HSE06 predicts that Zn on Si's site next to interstitial Si in diamond cubic Si (space group Fd-3m) (net spin 1 μB at charge +1 and 0 μB at charge 0) (remark: it has rearranged away from the named sites; such values missed their lab check) has a relaxation energy in charge state +1, from the equilibrium geometry of charge state 0 of 0.01 eV, a Huang–Rhys S of the final charge state +1 after a vertical transition at the geometry of charge state 0 of 0.29, an effective vibrational quantum ħΩ at charge +1 along the generalized coordinate Q between charge states +1 and 0 of 34 meV, a relaxation energy in charge state 0, from the equilibrium geometry of charge state +1 of 0.01 eV, a Huang–Rhys S of the final charge state 0 after a vertical transition at the geometry of charge state +1 of 0.29 and an effective vibrational quantum ħΩ at charge 0 along the generalized coordinate Q between charge states +1 and 0 of 34 meV.